With DFT-r2SCAN, we obtain for Er3CSe2 (space group Immm) a bulk modulus of 98 GPa.

With DFT-r2SCAN, we obtain for tetragonal AgIn2AsTe2 (space group I-4m2) a bulk modulus of 46 GPa.

Calculations on tetragonal La3Si2 (space group P4/mbm) with r2SCAN+rVV10 yield a bulk modulus of 60 GPa.

Calculations on PtTe5 (space group P2/m) with DFT-r2SCAN yield a bulk modulus of 35 GPa.

Calculations on triclinic Ti8SnSi7 (space group P-1) with DFT-r2SCAN yield a bulk modulus of 145 GPa.

Calculations on AuInAl (space group P4/nmm) with DFT-r2SCAN yield a bulk modulus of 94 GPa.

Calculations on inverse spinel MgGa2O4 (space group Imma) with r2SCAN+U yield a bulk modulus of 197 GPa. As measured, MgGa2O4 (spinel, Fd-3m) has a bulk modulus of 192 GPa (single crystal, 298 K, calculated from measured stiffnesses).

Calculations on orthorhombic Zn2Ga2O5 (space group Cmcm) with DFT-r2SCAN yield a bulk modulus of 68 GPa.